Simulation summary

| Formula | Case | Functional | Remark | Formation energy (against HI(g), BH3(g) and H2(g)) [eV] |
|---|---|---|---|---|
| BI2 adsorbed on Mo(110) already carrying 23.2 B adatoms per square nanometre | 1.12 nm² surface supercell | RPBE//rev-vdW-DF2 | the same calculation in rev-vdW-DF2 missed its lab check on clean surfaces | -1.78 |